DFT results

* the third transition state in the aqueous cleavage of the Si-N bond of SiF3-N(SiH3)2 (a cluster model of silicon nitride) by water, no further explicit waters, etchant at 1 mol/L, associative path; at this point: Si-N breaks: B3LYP-D4/C-PCM Si-N distance (bond to the leaving group) 2.632 Å, magnitude of the imaginary frequency 110 cm-1
* TS3 (aq.) of F⁻ etching of the Si-N bond in cluster Si(NH₂)₂(OH)-NHSiH₃ modelling Si3N4, 2 further explicit waters, etchant at 1 mol/L, associative path; at this point: Si-N breaks and H transfer: B3LYP-D4/C-PCM Si-N distance (bond to the leaving group) 2.381 Å, magnitude of the imaginary frequency 161 cm-1
* fourth transition state in the aqueous cleavage of the Si-N bond of Si(NHSiH₃)F₂-NHSiH₃ (a cluster model of silicon nitride) by water (helped by NH₃), 3 further explicit waters, etchant at 1 mol/L, associative path; at this point: Si-N breaks: B3LYP-D4/C-PCM Si-N distance (bond to the leaving group) 2.337 Å, magnitude of the imaginary frequency 128 cm-1
* the seventh transition state in the aqueous cleavage of the Si-N bond of Si(OSiH3)2(NH2)-NHSiH3 (a cluster model of silicon oxynitride) by HF with H3PO4, 3 further explicit waters, etchant at 1 mol/L, its parts already together, associative path; at this point: Si-N breaks: B3LYP-D4/C-PCM Si-N distance (bond to the leaving group) 2.848 Å, magnitude of the imaginary frequency 71 cm-1
* first intermediate in the aqueous cleavage of the Si-N bond of SiCl(OH)2-NHSiH3 (a cluster model of nitride with leftover Cl) by F⁻ with NH4⁺, 3 further explicit waters, etchant at 1 mol/L, its parts already together, associative path; at this point: adduct: B3LYP-D4/C-PCM Si-N distance (bond to the leaving group) 1.734 Å, Si-F distance (new bond) 1.704 Å, angle between the new bond and the bond to the leaving group 94 degrees
* first transition state (TS1) for breaking the Si-N bond of the Si3N4 model cluster SiF₃-NHSi(NH₂)₃ with HF₂⁻(aq), 3 further explicit waters, etchant at 1 mol/L, associative path; at this point: Si-F forms: B3LYP-D4/C-PCM Si-N distance (bond to the leaving group) 1.664 Å, magnitude of the imaginary frequency 49 cm-1, Si-F distance (forming bond) 2.888 Å, angle between the forming bond and the bond to the leaving group 68 degrees
* the first transition state in the aqueous cleavage of the Si-N bond of SiF3-N(CH3)SiH3 (a cluster model of SiCN) by water (helped by H3PO4), 3 further explicit waters, etchant at 1 mol/L, associative path; at this point: Si-O forms: B3LYP-D4/C-PCM Si-N distance (bond to the leaving group) 1.687 Å, magnitude of the imaginary frequency 118 cm-1, Si-O distance (forming bond) 2.350 Å, angle between the forming bond and the bond to the leaving group 81 degrees
* second intermediate formed during Si–N scission of SiF₃-N(SiH₃)₂ (Si3N4 cluster model) by aqueous H₃PO₄, 1 further explicit water, etchant at 1 mol/L, associative path; at this point: adduct: B3LYP-D4/C-PCM Si-N distance (bond to the leaving group) 1.978 Å, Si-O distance (new bond) 1.661 Å, angle between the new bond and the bond to the leaving group 86 degrees